Formula, Case, Functional, Remark, A_iso(¹¹⁵In) [MHz], Smallest-magnitude principal value of the ¹¹⁵In hyperfine tensor [MHz], Principal value of A(¹¹⁵In) with the second-largest magnitude [MHz], ¹¹⁵In A-tensor principal value (largest by absolute value) [MHz]
underdense amorphous InGaZnO4 of density 5.53 g/cm³, "In atom (neighbours O at 2.05, 2.06, 2.11, 2.18 and 2.49 Å; nearest metal Ga at 3.01 Å; 4.38 Å from the defect) at an O vacancy (charge +1; the missing O was bonded to 2 In and 1 Ga; nearest metals In at 2.0 Å, In at 2.2 Å, Ga at 2.8 Å, Zn at 3.8 Å and Zn at 4.0 Å)", HSE06 on r2SCAN geometries, not checked against measurements; a learned potential made the glass; this method's Ga and In couplings were 30 to 70% too small in two measured radicals; the isotropic part lacks core polarization; this form is never the stable one in HSE06, 96.3, 94.5, 95.7, 98.7